DFT results

the reactant complex of the gas-phase oxidative addition Ru(cod)(CO)2 + NH3 → RuH(NH2)(cod)(CO)2, singlet; cod: 1,5-cyclooctadiene / PW6B95-D3(BJ)//ωB97X-D3(BJ) (remark: not checked against measurements) / H_rel (298 K, separated reactants as zero) -58.7 kJ mol⁻¹
the reactant complex of the gas-phase reaction Si(CH3)3(N(CH3)2) + Si(NH2)(OSiH3)3 → Si(CH3)3(NHSi(OSiH3)3) + HN(CH3)2, singlet; second reactant: a molecular model of an amino group on oxide; surface modeled: silicon oxynitride / PBE0-D3(BJ)//ωB97X-D3(BJ) (remark: not checked against measurements) / H_rel (298 K, separated reactants as zero) -35.4 kJ mol⁻¹
pre-reactive complex in the gas-phase reaction of WF6 with SiH(NH2)3 to give WHF5 and SiF(NH2)3, singlet; second reactant: a molecular model of a hydride on nitride; surface modeled: silicon nitride / ωB97M-V//ωB97X-D3(BJ) (remark: not checked against measurements) / H_rel (298 K, separated reactants as zero) -40.6 kJ mol⁻¹
reactant complex of the gas-phase abstraction Ni(dmap)2 + OH → Ni(CH3N(CH3)CH2C(CH3)O)(dmap) + H2O, doublet; dmap: 1-dimethylamino-2-propoxide / PW6B95-D3(BJ)//ωB97X-D3(BJ) (remark: not checked against measurements) / H_rel (298 K, separated reactants as zero) -135.0 kJ mol⁻¹
product complex of the gas-phase ligand exchange Rh(acac)(cod) + AlH3 → RhH(cod) + AlH2(acac), singlet; acac: acetylacetonate, cod: 1,5-cyclooctadiene / PW6B95-D3(BJ)//ωB97X-D3(BJ) (remark: not checked against measurements) / H_rel (298 K, separated reactants as zero) -272.7 kJ mol⁻¹
reactant complex of the gas-phase abstraction Ir(MeCp)(cod) + H → Ir(cyclo[CH2CH2CHCHCH2CHCHCH])(MeCp) + H2, doublet; cod: 1,5-cyclooctadiene / ωB97M-V//ωB97X-D3(BJ) (remark: not checked against measurements) / H_rel (298 K, separated reactants as zero) 0.7 kJ mol⁻¹
product complex of the gas-phase reaction C6H5NH2 + Si(OH)3(Si(OH)3) → SiH(OH)3 + Si(OH)3(NHC6H5), singlet; second reactant: a molecular model of an oxygen vacancy, which is an Si-Si bond; surface modeled: silica / r2SCAN-D4//ωB97X-D3(BJ) (remark: not checked against measurements) / H_rel (298 K, separated reactants as zero) -144.2 kJ mol⁻¹
exit-channel complex of the gas-phase SnCl4 + AlH3 → SnHCl3 + AlH2Cl ligand exchange, spin-zero state / ωB97M-V//ωB97X-D3(BJ) (remark: not checked against measurements) / H_rel (298 K, separated reactants as zero) -141.6 kJ mol⁻¹
the reactant complex of the gas-phase ligand exchange Ru(EtCp)(dmpd) + AlH3 → RuH(EtCp) + AlH2(dmpd), singlet; dmpd: 2,4-dimethylpentadienyl / PW6B95-D3(BJ)//ωB97X-D3(BJ) (remark: not checked against measurements) / H_rel (298 K, separated reactants as zero) -91.1 kJ mol⁻¹
the reactant complex of the gas-phase protolysis AlH(CH3)2 + N2H4 → AlH(NH2NH)(CH3) + CH4, singlet / ωB97M-V//ωB97X-D3(BJ) (remark: not checked against measurements) / H_rel (298 K, separated reactants as zero) -109.3 kJ mol⁻¹
the reactant complex of the gas-phase addition WOF4 + N2H4 → W(NH2NH)(OH)F4, singlet / PW6B95-D3(BJ)//ωB97X-D3(BJ) (remark: not checked against measurements) / H_rel (298 K, separated reactants as zero) -76.3 kJ mol⁻¹
reactant complex of the gas-phase oxidative addition Ir(MeCp) + SiH2Cl2 → Ir(SiH2Cl)(MeCp)Cl, spin multiplicity 3 / PW6B95-D3(BJ)//ωB97X-D3(BJ) (remark: not checked against measurements; strong spin-orbit coupling is left out) / H_rel (298 K, separated reactants as zero) -15.8 kJ mol⁻¹